compound, space group, functional, result, lab value
CaWO4, #13, r2SCAN, polycrystalline shear modulus in the Voigt-Reuss-Hill approximation 36.85 GPa; Hill-averaged Young's modulus 96.47 GPa; ν_VRH 0.309; polycrystalline longitudinal sound velocity 4.639 km/s; shear sound speed (polycrystalline) 2.439 km/s; elastic Debye temperature θ_D 346.5 K, "CaWO4 (I41/a): shear modulus = 37 GPa, Young's modulus = 96 GPa, Debye temperature = 246.5 K (from elastic constants extrapolated to 0 K, counting 2 ions (Ca, WO4) per formula unit); CaWO4 (tetragonal, I41/a): Poisson's ratio = 0.293 (295 K, Hill average of measured adiabatic single-crystal elastic constants), longitudinal speed of sound = 4.553 km/s (295 K, Hill average of measured adiabatic single-crystal elastic constants), transverse speed of sound = 2.466 km/s (293 K, Hill average of measured adiabatic single-crystal elastic constants)"
Cu4Ni2SiGeO10, #8, PET-OMat-S (machine-learned potential), polycrystalline shear modulus in the Voigt-Reuss-Hill approximation 42.39 GPa; Hill-averaged Young's modulus 112.8 GPa; largest normal-mode wavenumber at the simulation cell's Brillouin-zone center 917.6 cm⁻¹; alloy formation enthalpy from the C2/m parent compounds Cu2NiSiO5 and Cu2NiGeO5 1.363 meV per atom; ν_VRH 0.330; polycrystalline longitudinal sound velocity 5.837 km/s, -
PdNi5Te3Se5, Cm, MACE-MPA-0 (machine-learned potential), polycrystalline shear modulus in the Voigt-Reuss-Hill approximation 24.26 GPa; Hill-averaged Young's modulus 66.52 GPa; largest normal-mode wavenumber at the simulation cell's Brillouin-zone center 230.4 cm⁻¹; alloy formation enthalpy from the F-43m parent compounds PdNi5Se8 and PdNi5Te8 4.502 meV per atom; ν_VRH 0.371; polycrystalline longitudinal sound velocity 4.107 km/s, -
Ag2HgGeTe4, #121, PBEsol, polycrystalline shear modulus in the Voigt-Reuss-Hill approximation 13.77 GPa; Hill-averaged Young's modulus 37.65 GPa; elastic tensor component C11 59.17 GPa; elastic tensor component C12 40.78 GPa; elastic tensor component C13 42.10 GPa; elastic tensor component C33 56.24 GPa, -
V4AuC2S, #187, SevenNet-0 (machine-learned potential), polycrystalline shear modulus in the Voigt-Reuss-Hill approximation 59.64 GPa; Hill-averaged Young's modulus 162.2 GPa; elastic tensor component C11 241.5 GPa; elastic tensor component C12 141.9 GPa; elastic tensor component C13 168.8 GPa; elastic tensor component C33 341.5 GPa, -
BaCaAs2, #187, PBEsol, polycrystalline shear modulus in the Voigt-Reuss-Hill approximation 24.08 GPa; Hill-averaged Young's modulus 60.87 GPa; elastic tensor component C11 72.79 GPa; elastic tensor component C12 34.23 GPa; elastic tensor component C13 24.41 GPa; elastic tensor component C33 75.25 GPa, -
Mg5S4Se, #139, PET-OMat-S (machine-learned potential), polycrystalline shear modulus in the Voigt-Reuss-Hill approximation 48.95 GPa; Hill-averaged Young's modulus 119.6 GPa; elastic tensor component C11 138.2 GPa; elastic tensor component C12 36.15 GPa; elastic tensor component C13 40.61 GPa; elastic tensor component C33 133.8 GPa, -
Ni7PdSe8, #164, SevenNet-l3i5 (machine-learned potential), polycrystalline shear modulus in the Voigt-Reuss-Hill approximation 18.21 GPa; Hill-averaged Young's modulus 52.26 GPa; largest normal-mode wavenumber at the simulation cell's Brillouin-zone center 256.2 cm⁻¹; alloy formation enthalpy from the P63/mmc parent compounds PdSe and NiSe 10.05 meV per atom; ν_VRH 0.435; polycrystalline longitudinal sound velocity 4.581 km/s, -
Sr3STeSe, P2/m, SevenNet-0 (machine-learned potential), polycrystalline shear modulus in the Voigt-Reuss-Hill approximation 20.32 GPa; Hill-averaged Young's modulus 51.88 GPa; largest normal-mode wavenumber at the simulation cell's Brillouin-zone center 208.2 cm⁻¹; ν_VRH 0.277; polycrystalline longitudinal sound velocity 3.919 km/s; shear sound speed (polycrystalline) 2.178 km/s, -
Ag8Al3Ga, #8, PET-MAD-S 1.6 (machine-learned potential), polycrystalline shear modulus in the Voigt-Reuss-Hill approximation 18.29 GPa; Hill-averaged Young's modulus 51.11 GPa; largest normal-mode wavenumber at the simulation cell's Brillouin-zone center 233.9 cm⁻¹; alloy formation enthalpy from the Cmmm parent compounds Ag2Al and Ag2Ga 3.408 meV per atom; ν_VRH 0.397; polycrystalline longitudinal sound velocity 3.567 km/s, -
SrGe2, #166, PBEsol, polycrystalline shear modulus in the Voigt-Reuss-Hill approximation 32.47 GPa; Hill-averaged Young's modulus 80.45 GPa; elastic tensor component C11 96.62 GPa; elastic tensor component C12 32.86 GPa; elastic tensor component C13 29.47 GPa; elastic tensor component C33 86.02 GPa, -
BaTa2O6, #162, HSE06, polycrystalline shear modulus in the Voigt-Reuss-Hill approximation 39.98 GPa; Hill-averaged Young's modulus 105.5 GPa; elastic tensor component C11 229.0 GPa; elastic tensor component C12 121.1 GPa; elastic tensor component C13 48.63 GPa; elastic tensor component C33 97.96 GPa, -